WC run on Mn (manganese) (No. 225) finished: average DOS within approximately ±0.2 eV of the Fermi level = 1.430 states/eV per atom, ⟨v_F⟩ = 4.136 10⁵ m/s
revPBE run on Co3Fe (No. 221), cell parameters taken from Pt3Fe finished: average DOS within approximately ±0.2 eV of the Fermi level = 1.300 states/eV per atom, ⟨v_F⟩ = 2.692 10⁵ m/s, spin polarization around the Fermi energy = -75.94 %, largest single-site spin moment (m_max) = 2.975 μ_B
DFT-r2SCAN run on CuAl2 (copper dialuminide) (No. 139) finished: average DOS within approximately ±0.2 eV of the Fermi level = 0.334 states/eV per atom, ⟨v_F⟩ = 11.77 10⁵ m/s
BLYP run on YGaN2 (No. 123) (remark: doubtful) finished: average DOS within approximately ±0.2 eV of the Fermi level = 0.154 states/eV per atom
DFT-PBE run on NiO, sheet, +2% biaxial strain in its plane (remark: doubtful) finished: average DOS within approximately ±0.2 eV of the Fermi level = 0.708 states/eV per atom
PW91 run on TaPbSe2S2, ultrathin sheet finished: average DOS within approximately ±0.2 eV of the Fermi level = 0.421 states/eV per atom
DFT (LDA) run on ZrIr4Al (No. 216) finished: average DOS within approximately ±0.2 eV of the Fermi level = 0.737 states/eV per atom
DFT (LDA) run on CsPb4As3 (P4/mmm) finished: average DOS within approximately ±0.2 eV of the Fermi level = 0.290 states/eV per atom
DFT-PBE run on AuB3P3 (No. 6) finished: average DOS within approximately ±0.2 eV of the Fermi level = 0.162 states/eV per atom
DFT-PBE run on FeCoB2 (No. 31), (001) biaxial strain, ε = +3% finished: average DOS within approximately ±0.2 eV of the Fermi level = 0.620 states/eV per atom, spin polarization around the Fermi energy = -67.26 %, largest single-site spin moment (m_max) = 1.215 μ_B
DFT-r2SCAN run on SrHfSb6 (Cm) finished: average DOS within approximately ±0.2 eV of the Fermi level = 0.427 states/eV per atom
SCAN run on Ti2CuAl (No. 65), +3.6% [100] uniaxial strain finished: average DOS within approximately ±0.2 eV of the Fermi level = 1.012 states/eV per atom, ⟨v_F⟩ = 2.969 10⁵ m/s
DFT-r2SCAN run on Hf3ZrN4 (No. 44) finished: average DOS within approximately ±0.2 eV of the Fermi level = 0.229 states/eV per atom
DFT-PBE run on CoB (cobalt monoboride) (No. 62) (remark: doubtful) finished: average DOS within approximately ±0.2 eV of the Fermi level = 0.195 states/eV per atom
PW91 run on 1T-vanadium ditelluride finished: average DOS within approximately ±0.2 eV of the Fermi level = 0.695 states/eV per atom, ⟨v_F⟩ = 3.192 10⁵ m/s, spin polarization around the Fermi energy = 0.20 %, largest single-site spin moment (m_max) = 0.652 μ_B
DFT-PBE run on AuNi2 (Immm), on the lattice of PtNi2 finished: average DOS within approximately ±0.2 eV of the Fermi level = 1.621 states/eV per atom, ⟨v_F⟩ = 2.332 10⁵ m/s, spin polarization around the Fermi energy = -76.57 %, largest single-site spin moment (m_max) = 0.490 μ_B
DFT-PBE run on Al3In (No. 221), (111) biaxial strain, ε = +1.5% finished: average DOS within approximately ±0.2 eV of the Fermi level = 0.466 states/eV per atom, mean in-plane stress (negative in compression) = 0.866 GPa
DFT (LDA) run on TaTi3Si3Ge (No. 6), shear strain of +3.6% between the [100] and [010] directions finished: average DOS within approximately ±0.2 eV of the Fermi level = 0.600 states/eV per atom
DFT-PBE run on ZnReS4 (P2/m) finished: average DOS within approximately ±0.2 eV of the Fermi level = 0.465 states/eV per atom
DFT-PBEsol run on AuAl2 (purple plague) (No. 225), cell parameters taken from AuIn2 finished: average DOS within approximately ±0.2 eV of the Fermi level = 0.376 states/eV per atom, ⟨v_F⟩ = 9.895 10⁵ m/s
DFT-PBEsol run on W2RhCo5 (No. 38), (100) biaxial strain, ε = +3% finished: average DOS within approximately ±0.2 eV of the Fermi level = 0.715 states/eV per atom, spin polarization around the Fermi energy = -21.33 %, largest single-site spin moment (m_max) = 0.424 μ_B, mean in-plane stress (negative in compression) = 15.08 GPa
DFT-PBEsol run on Ru2AsTe (No. 25) finished: average DOS within approximately ±0.2 eV of the Fermi level = 0.493 states/eV per atom, ⟨v_F⟩ = 3.697 10⁵ m/s
DFT-PBEsol run on IrCu (P-6m2) finished: average DOS within approximately ±0.2 eV of the Fermi level = 1.169 states/eV per atom, ⟨v_F⟩ = 3.023 10⁵ m/s
PBE+D3(BJ) run on AlP3N4 (Imm2) finished: average DOS within approximately ±0.2 eV of the Fermi level = 0.165 states/eV per atom